{"formula": "AgIn₃As₂Te₂", "sg": "P4̄m2", "xc": "r²SCAN+rVV10", "thermal-conductivity-weighted median phonon mean free path at 300 K from r2SCAN BTE calculations [nm]": 19.2, "Γ_4ph/Γ_total of heat-carrying phonons at 300 K (r2SCAN, BTE) [%]": 29.0}
{"formula": "Ag2HgSnTe4", "sg": "I-42m", "xc": "r²SCAN+rVV10", "thermal-conductivity-weighted median phonon mean free path at 300 K from r2SCAN BTE calculations [nm]": 26.8, "Γ_4ph/Γ_total of heat-carrying phonons at 300 K (r2SCAN, BTE) [%]": 40.6}
{"formula": "In₇GaSb₈", "sg": "F4̄3m", "xc": "r²SCAN+rVV10", "thermal-conductivity-weighted median phonon mean free path at 300 K from r2SCAN BTE calculations [nm]": 270.4, "Γ_4ph/Γ_total of heat-carrying phonons at 300 K (r2SCAN, BTE) [%]": 22.7}
{"formula": "In₄SnSb₂Se", "sg": "I4̄2m", "xc": "r²SCAN+rVV10", "thermal-conductivity-weighted median phonon mean free path at 300 K from r2SCAN BTE calculations [nm]": 151.9, "Γ_4ph/Γ_total of heat-carrying phonons at 300 K (r2SCAN, BTE) [%]": 21.4}
{"formula": "Bi3InSe6", "sg": "R3m", "xc": "r²SCAN+rVV10", "thermal-conductivity-weighted median phonon mean free path at 300 K from r2SCAN BTE calculations [nm]": 15.1, "r2SCAN-BTE orientationally averaged lattice thermal conductivity at 300 K in the isotopically pure limit [W/(m K)]": 1.01, "Γ_4ph/Γ_total of heat-carrying phonons at 300 K (r2SCAN, BTE) [%]": 11.0, "maximum directional lattice thermal conductivity at 300 K from the Boltzmann transport equation with r2SCAN [W/(m K)]": 1.30}
{"formula": "Hf₇TiO₁₆", "sg": "P1̄", "xc": "r2SCAN", "thermal-conductivity-weighted median phonon mean free path at 300 K from r2SCAN BTE calculations [nm]": 42.7, "Γ_4ph/Γ_total of heat-carrying phonons at 300 K (r2SCAN, BTE) [%]": 5.0}
{"formula": "Lu3Mg2CrS8", "sg": "R-3m", "xc": "r2SCAN", "thermal-conductivity-weighted median phonon mean free path at 300 K from r2SCAN BTE calculations [nm]": 163.0, "Γ_4ph/Γ_total of heat-carrying phonons at 300 K (r2SCAN, BTE) [%]": 6.3, "κ_L(isotopically pure)/κ_L(natural) − 1 (r2SCAN, 300 K) [%]": 0.45}
{"formula": "HgZnTeS", "sg": "R3m", "xc": "r²SCAN+rVV10", "thermal-conductivity-weighted median phonon mean free path at 300 K from r2SCAN BTE calculations [nm]": 16.5, "Γ_4ph/Γ_total of heat-carrying phonons at 300 K (r2SCAN, BTE) [%]": 38.1}
{"formula": "In₅SnSb₃Te", "sg": "P1", "xc": "r²SCAN+rVV10", "thermal-conductivity-weighted median phonon mean free path at 300 K from r2SCAN BTE calculations [nm]": 158.4, "Γ_4ph/Γ_total of heat-carrying phonons at 300 K (r2SCAN, BTE) [%]": 18.7}
{"formula": "Ba₃Ir₂O₉", "sg": "R3̄c", "xc": "r2SCAN", "thermal-conductivity-weighted median phonon mean free path at 300 K from r2SCAN BTE calculations [nm]": 13.1, "Γ_4ph/Γ_total of heat-carrying phonons at 300 K (r2SCAN, BTE) [%]": 10.5, "κ_L/κ_L,bulk for a grain size of 50 nm (r2SCAN, 300 K) [%]": 72.6}
{"formula": "Ca₁₁(CN₂)₂N₆", "sg": "P4₂/mnm", "xc": "r2SCAN", "thermal-conductivity-weighted median phonon mean free path at 300 K from r2SCAN BTE calculations [nm]": 3.5, "r2SCAN-BTE orientationally averaged lattice thermal conductivity at 300 K in the isotopically pure limit [W/(m K)]": 1.93, "Γ_4ph/Γ_total of heat-carrying phonons at 300 K (r2SCAN, BTE) [%]": 37.2}
{"formula": "SrGa₂O₄", "sg": "P2₁/c", "xc": "r2SCAN", "thermal-conductivity-weighted median phonon mean free path at 300 K from r2SCAN BTE calculations [nm]": 23.7, "Γ_4ph/Γ_total of heat-carrying phonons at 300 K (r2SCAN, BTE) [%]": 14.7}